DFT results

RbK2TiBr6 (space group P1) / r2SCAN+U+rVV10 / hole mass (at 16° from the normal to the bc plane): 9.1 m_e / hole mass (at 16° from [01−1]): 18 m_e / hole mass (along [011]): 43 m_e
Mg2CdBr6 (space group P-31m) / r2SCAN+rVV10 / hole mass (in the ab plane): 2.2 m_e / hole mass (along c): 1.5 m_e